Calculated properties

Calculations on Li8HfO6 (R-3) with PBEsol yield a unit-cell parameter a of 5.434 Å, a lattice parameter c of 15.32 Å, a calculated density of 4.196 g/cc, a nearest-neighbor distance averaged over all atoms of 1.923 Å, a minimum first-shell distance around Li of 1.874 Å and a maximum distance from Li to its first-shell neighbors of 2.612 Å.
Calculations on InAl₂N₃ (Cm, monoclinic) with PBEsol yield a unit-cell parameter a of 16.93 Å, a b-axis length of 3.233 Å, a lattice parameter c of 5.278 Å, a calculated density of 4.847 g/cc, a nearest-neighbor distance averaged over all atoms of 1.927 Å and an interaxial angle β in the conventional cell of 90.26 deg.